Computed values

TiTaFeCo in F-43m, -2% biaxial strain in the (001) plane / DFT (r2SCAN) / electronic density of states near the Fermi level (within about 0.2 eV): 0.609 states/eV per atom / ⟨v_F⟩: 3.383 10⁵ m/s / near-E_F spin polarization: 61.53 % / largest on-site spin moment: 1.373 μB / orbital magnetic moment of the most magnetic element: 0.062 μB / strain-induced change in total energy: 11.35 meV/atom
ZrNbSi2Sb2 in P4mm, on the lattice of ZrNbSi2As2 / M06-SX / electronic density of states near the Fermi level (within about 0.2 eV): 0.153 states/eV per atom
ScNi4Zn in F-43m, -0.75% biaxial strain in the (001) plane / hybrid DFT (HSE06) / electronic density of states near the Fermi level (within about 0.2 eV): 0.390 states/eV per atom / strain-induced change in total energy: 0.976 meV/atom / average in-plane stress (tensile positive): -1.713 GPa
PtTa2Te5Se in Cm / r²SCAN+rVV10 / electronic density of states near the Fermi level (within about 0.2 eV): 0.214 states/eV per atom